{"formula": "clean (111) surface of copper", "case": "C atom (bonded to 3 H and C) of intact adsorbed EtSH, surface concentration Γ = 1.14 nm⁻²", "xc": "r2SCAN ΔSCF on r2SCAN+rVV10 geometries", "remark": "its lab check passed, but had no case like this; the hole is probably overscreened in this small cell", "binding energy E_b of the carbon 1s level with respect to the Fermi energy after calibration to one experimental line [eV]": 285.13}
{"formula": "dried amorphous SiO2, with strained, exposed Si and 1.4 free OH per nm²", "case": "C atom (in C8H11O2Si; bonded to 2 C and Si) of reacted SiPh(OMe)3 (split into C8H11O2Si (on O) and CH3O (on Si)), coverage 0.69 per nm²", "xc": "HSE06 ΔSCF on r2SCAN+rVV10 geometries", "remark": "its lab check passed, but had no case like this; one small patch, and a learned potential made the glass; the surface is metastable, as it has a lower form; other products may be lower", "C 1s core-level binding energy (CLBE, from the surface's pre-adsorption vacuum level, aligned to one measured peak) [eV]": 289.12}
{"formula": "Ir(111), with a quarter layer of O in fcc hollows (2×2)", "case": "C atom (bonded to 3 H and N; C-N 1.38 Å) of intact adsorbed SiMe3(NMe2), coverage 0.98 per nm²", "xc": "r2SCAN ΔSCF on r2SCAN+rVV10 geometries", "remark": "its lab check passed, but had no case like this; at best metastable, as a reacted form is lower", "binding energy E_b of the carbon 1s level with respect to the Fermi energy after calibration to one experimental line [eV]": 284.71}
{"formula": "(110) surface of molybdenum with a 2×1 superstructure of oxygen in threefold hollows at half-monolayer coverage", "case": "C atom (in C2H5Zn; bonded to 3 H and C) of reacted ZnEt2 (split into C2H5Zn (on Mo) and C2H5 (on Mo)), surface concentration Γ = 0.89 nm⁻²", "xc": "RPBE ΔSCF on r2SCAN+rVV10 geometries", "remark": "its lab check passed, but had no case like this; other products may be lower", "binding energy E_b of the carbon 1s level with respect to the Fermi energy after calibration to one experimental line [eV]": 284.32}
{"formula": "bare W(110)", "case": "C atom (in C4H10Ga; bonded to 2 H, C and Ga) of reacted GaEt3 (split into C4H10Ga (on W) and C2H5 (on W)), coverage 0.88 per nm²", "xc": "RPBE ΔSCF on r2SCAN+rVV10 geometries", "remark": "its lab check passed, but had no case like this; other products may be lower", "binding energy E_b of the carbon 1s level with respect to the Fermi energy after calibration to one experimental line [eV]": 283.69}
{"formula": "pristine β-Si₃N₄(0001)", "case": "C atom (bonded to H, 2 C and Ru, and to Si of the surface) of intact adsorbed RuCp2, surface concentration Γ = 0.67 nm⁻²", "xc": "HSE06 ΔSCF on r2SCAN+rVV10 geometries", "remark": "its lab check passed, but had no case like this; the surface is metastable, as it has a lower form; partly dissociated, with a bond stretched by over 18%", "C 1s core-level binding energy (CLBE, from the surface's pre-adsorption vacuum level, aligned to one measured peak) [eV]": 291.02}
{"formula": "hydroxylated monoclinic HfO₂(-111) surface (2.3 terminal OH/nm², 2.3 bridging OH/nm²)", "case": "C atom (bonded to O and W; one of 5 alike) of intact adsorbed W(CO)6, surface concentration Γ = 0.76 nm⁻²", "xc": "HSE06 ΔSCF on r2SCAN+rVV10 geometries", "remark": "its lab check passed, but had no case like this; a bond of the surface opens", "C 1s core-level binding energy (CLBE, from the surface's pre-adsorption vacuum level, aligned to one measured peak) [eV]": 291.98}
{"formula": "bare RuAl(110)", "case": "C atom (bonded to 3 H and C) of intact adsorbed EtSH, coverage 1.00 per nm²", "xc": "PBEsol ΔSCF on r2SCAN+rVV10 geometries", "remark": "its lab check passed, but had no case like this; at best metastable, as a reacted form is lower; the hole is probably overscreened in this small cell", "binding energy E_b of the carbon 1s level with respect to the Fermi energy after calibration to one experimental line [eV]": 285.31}
{"formula": "bare TiN(100) surface", "case": "C atom (bonded to O and Mo; one of 5 alike) of intact adsorbed Mo(CO)6, surface concentration Γ = 0.86 nm⁻²", "xc": "r2SCAN ΔSCF on r2SCAN+rVV10 geometries", "remark": "its lab check passed, but had no case like this; a charge-transfer final state, so the main line may lie higher", "binding energy E_b of the carbon 1s level with respect to the Fermi energy after calibration to one experimental line [eV]": 286.56}
{"formula": "gaseous tris(acetylacetonato)aluminium (Al(acac)3)", "case": "C atom (bonded to O and 2 C; one of 6 alike), gas phase, single molecule", "xc": "PBEsol ΔSCF on r2SCAN+rVV10 geometries", "remark": "its lab check passed, but lacked some of these elements", "C 1s core-electron binding energy (CEBE) relative to vacuum after calibration to a single measured line [eV]": 292.08, "C 1s binding energy shift relative to C bonded to 4 H in gas-phase CH₄ [eV]": 1.24}
{"formula": "gaseous bis(tert-butylimido)bis(dimethylamido)molybdenum (Mo(NtBu)2(NMe2)2)", "case": "C atom (bonded to 3 H and N; one of 4 alike), gas phase, single molecule", "xc": "r2SCAN ΔSCF on r2SCAN+rVV10 geometries", "remark": "its lab check passed, but lacked some of these elements", "C 1s core-electron binding energy (CEBE) relative to vacuum after calibration to a single measured line [eV]": 290.76, "C 1s binding energy shift relative to C bonded to 4 H in gas-phase CH₄ [eV]": -0.08, "initial-state component of the C 1s binding energy shift with respect to C coordinated by 4 H atoms in gaseous CH₄ [eV]": 0.95, "C 1s BE shift due to final-state effects, referenced to C with 4 bonded H neighbors in CH₄ vapor [eV]": -1.03}
{"formula": "Ru(0001) slab with an ordered (2×2) overlayer of O adatoms in threefold hcp positions (¼ monolayer)", "case": "C atom (bonded to 3 H and Si; one of 2 alike) of intact adsorbed SiMe2Cl2, surface concentration Γ = 0.99 nm⁻²", "xc": "RPBE ΔSCF on r2SCAN+rVV10 geometries", "remark": "its lab check passed, but had no case like this; at best metastable, as a reacted form is lower", "binding energy E_b of the carbon 1s level with respect to the Fermi energy after calibration to one experimental line [eV]": 284.49}
{"formula": "bare Rh(111)", "case": "C atom (in CH3Cl2Si; bonded to 3 H and Si) of reacted SiMeCl3 (split into CH3Cl2Si (on Rh) and Cl (on Rh)), coverage 1.01 per nm²", "xc": "RPBE ΔSCF on r2SCAN+rVV10 geometries", "remark": "its lab check passed, but had no case like this; other products may be lower", "binding energy E_b of the carbon 1s level with respect to the Fermi energy after calibration to one experimental line [eV]": 284.08}
{"formula": "bare (001) surface of C54-TiSi₂", "case": "C atom (bonded to 2 H and 2 C) of intact adsorbed EtCOOH, surface concentration Γ = 0.64 nm⁻²", "xc": "r2SCAN ΔSCF on r2SCAN+rVV10 geometries", "remark": "its lab check passed, but had no case like this; the thin slab distorts; the surface is metastable, as it has a lower form; a bond of the surface opens", "binding energy E_b of the carbon 1s level with respect to the Fermi energy after calibration to one experimental line [eV]": 285.70}
{"formula": "hydroxylated monoclinic ZrO2(-111), with 4.5 bridging OH per nm²", "case": "C atom (in C7H12HfNO; bonded to 3 H and N; one of 2 alike) of the adsorbed product of the step O-Hf(C5H5)(NMe2)2* + H2O → O-Hf(C5H5)(NMe2)(OH)* + HNMe2 (earlier: HfCp(NMe2)3 binds at O-H and loses NMe2 as HNMe2), coverage 0.75 per nm²", "xc": "PBEsol ΔSCF on r2SCAN+rVV10 geometries", "remark": "its lab check passed, but had no case like this; the product may have lower forms", "C 1s core-level binding energy (CLBE, from the surface's pre-adsorption vacuum level, aligned to one measured peak) [eV]": 290.16}
{"formula": "hydroxylated α-Al2O3(0001), with 15.3 bridging OH per nm²", "case": "C atom (bonded to H, O and 2 C; C-O 1.41 Å, C-C 1.52 Å) of intact adsorbed Ti(OiPr)4, coverage 0.73 per nm²", "xc": "HSE06 ΔSCF on r2SCAN+rVV10 geometries", "remark": "its lab check passed, but had no case like this", "C 1s core-level binding energy (CLBE, from the surface's pre-adsorption vacuum level, aligned to one measured peak) [eV]": 291.64}